Computed values

We ran r2SCAN+D3(BJ)-ATM+SOC on CaMgAg2Zn (F222) and found that its density of states within about 0.4 eV of the Fermi energy is 0.436 states/eV per atom.

When CaCuAs (P4/nmm) is calculated with PBEsol, the density of states within about 0.4 eV of the Fermi energy is 0.133 states/eV per atom.

When Ti6Ga2BC (C2/m) is calculated with r2SCAN+SOC, the density of states within about 0.4 eV of the Fermi energy is 0.635 states/eV per atom.

When WNb3SSe7 (P3m1) is calculated with rVV10, the density of states within about 0.4 eV of the Fermi energy is 0.609 states/eV per atom, the polycrystalline shear modulus in the Voigt-Reuss-Hill approximation is 20.20 GPa, the Young's modulus (Voigt–Reuss–Hill average) is 53.01 GPa, the C11 is 142.4 GPa, the C12 is 45.34 GPa and the C13 is 13.39 GPa.

We ran r2SCAN+D3(BJ) on STe2 (Fmmm) (remark: doubtful) and found that its density of states within about 0.4 eV of the Fermi energy is 0.447 states/eV per atom.

We ran r2SCAN on ScHfIr2 (C2/m) and found that its density of states within about 0.4 eV of the Fermi energy is 0.467 states/eV per atom.

We ran WC on ScPt2Zn3 (Cmmm) and found that its density of states within about 0.4 eV of the Fermi energy is 0.502 states/eV per atom.

We ran optB88-vdW on LuIrCoIn (Imm2) and found that its density of states within about 0.4 eV of the Fermi energy is 0.537 states/eV per atom.

We ran r2SCAN+SOC on Mn3PtAs (P-4m2) and found that its density of states within about 0.4 eV of the Fermi energy is 0.467 states/eV per atom, its largest atomic spin magnetic moment is 3.853 μB and its maximum magnitude of the site-projected orbital moment is 0.017 μB.

We ran vdW-DF2 on barium bismuth oxide (P-1) and found that its density of states within about 0.4 eV of the Fermi energy is 0.129 states/eV per atom.

When Zr2TiO (C2/c) is calculated with r2SCAN+D3(BJ)-ATM, the density of states within about 0.4 eV of the Fermi energy is 0.629 states/eV per atom and the alloy formation enthalpy from the R-3c parent compounds Zr3O and Ti3O is 47.40 meV per atom.

We ran HSE06 on ZrV3Co2 (Fmm2) and found that its density of states within about 0.4 eV of the Fermi energy is 0.535 states/eV per atom, its polycrystalline shear modulus in the Voigt-Reuss-Hill approximation is 47.27 GPa, its Young's modulus (Voigt–Reuss–Hill average) is 131.2 GPa, its highest Gamma-point phonon wavenumber of the calculated cell is 334.1 1/cm, its Poisson's ratio (Hill) is 0.388 and its isotropic aggregate VP is 5.930 km/s.

When Ti3Co2Ag (P4/mmm) is calculated with r2SCAN, the density of states within about 0.4 eV of the Fermi energy is 0.743 states/eV per atom, the spin polarization P close to the Fermi level is 45.87 %, the highest Gamma-point phonon wavenumber of the calculated cell is 305.2 1/cm and the largest atomic spin magnetic moment is 1.330 μB.

We ran HSE06 on V3Zn6Al2Ga (C2/m) (under 4 GPa) and found that its density of states within about 0.4 eV of the Fermi energy is 0.227 states/eV per atom.

When SrMnRuAs2 (F222) is calculated with PBEsol (remark: not the ground state), the density of states within about 0.4 eV of the Fermi energy is 0.636 states/eV per atom, the polycrystalline shear modulus in the Voigt-Reuss-Hill approximation is 37.27 GPa, the Young's modulus (Voigt–Reuss–Hill average) is 97.19 GPa, the highest Gamma-point phonon wavenumber of the calculated cell is 283.1 1/cm, the largest atomic spin magnetic moment is 2.313 μB and the Poisson's ratio (Hill) is 0.304.

When Pt8B3C (P4/mmm) is calculated with r2SCAN, the density of states within about 0.4 eV of the Fermi energy is 0.312 states/eV per atom.

We ran r2SCAN on AgTlTe2 (C2/m) and found that its density of states within about 0.4 eV of the Fermi energy is 0.635 states/eV per atom and its highest Gamma-point phonon wavenumber of the calculated cell is 116.9 1/cm.

We ran PBEsol on Th2SiGeSe2 (Immm) and found that its density of states within about 0.4 eV of the Fermi energy is 0.236 states/eV per atom and its highest Gamma-point phonon wavenumber of the calculated cell is 292.2 1/cm.

We ran r2SCAN+SOC on Ba2F5 (Ibam) and found that its density of states within about 0.4 eV of the Fermi energy is 0.990 states/eV per atom.

We ran r2SCAN+SOC on TaNb5N6 (P-6m2) and found that its density of states within about 0.4 eV of the Fermi energy is 0.193 states/eV per atom.

When NbAl5 (R-3c) is calculated with HSE06, the density of states within about 0.4 eV of the Fermi energy is 0.210 states/eV per atom.

We ran r2SCAN on Sr2Mg3CdIn2Sn2 (C2) and found that its density of states within about 0.4 eV of the Fermi energy is 0.245 states/eV per atom, its polycrystalline shear modulus in the Voigt-Reuss-Hill approximation is 29.39 GPa, its Young's modulus (Voigt–Reuss–Hill average) is 71.70 GPa, its highest Gamma-point phonon wavenumber of the calculated cell is 249.5 1/cm, its alloy formation enthalpy from the I4mm parent compounds SrMg2InSn and SrCd2InSn is -5.880 meV per atom and its Poisson's ratio (Hill) is 0.220.

When Ta2NbV3AsP5 (Cm) is calculated with LDA, the density of states within about 0.4 eV of the Fermi energy is 0.367 states/eV per atom.

When HfPtHg (P21/m) is calculated with TM, the density of states within about 0.4 eV of the Fermi energy is 0.435 states/eV per atom.